Simulation summary

Compound; Space group; System; Theory; Formation energy [eV/atom]; expt.
hexagonal CaNaAs; #189; -; r2SCAN; -1.03; -
Mo7Si3; Fmmm; -; r2SCAN; -0.24; -
triclinic Cr3CaRb3CsBr6Cl6; #1; -; r²SCAN+rVV10; -1.83; -
trigonal VTaC; #156; -; r2SCAN; -0.58; -
Pd5As3; Pmc21; -; r²SCAN+rVV10; -0.34; -
tetragonal WMn4N5; #82; -; r2SCAN; -0.57; -
kesterite Cu2ZnSiS4; I-4; -; r2SCAN; -0.68; -
orthorhombic PtSr2Ge; #38; -; r²SCAN+rVV10; -0.79; -
monoclinic GeMo2N4; #7; -; r2SCAN; -0.42; -
rhombohedral Rh2O3; #167; nonmagnetic calculation; r2SCAN; -0.89; Rh2O3 (phase not stated): formation enthalpy -91.5 kcal/mol, or -0.794 eV/atom (298 K)
tetragonal BPO4; #84; -; r²SCAN+rVV10; -2.37; -
FeSc2TaS6; Imma; -; r²SCAN+rVV10; -1.52; -